DFT results

Compound, Space group, Case, Theory, Calculated energy band gap [eV]
Mo3WIr2Ni2, Fmm2, -, r2SCAN, 0.00
AlGaIn₂As₄, I4̄, using the In₂GaAlP₄ cell parameters, HSE06, 1.95
MnSr₂O₂Cl₂, I4/mmm, uniaxial strain ∥ [001]: -1.6%, PBEsol+SOC, 0.00
TiRhPtAu, Pmmm, on the lattice of ZrRhPtAu, HSE06, 0.00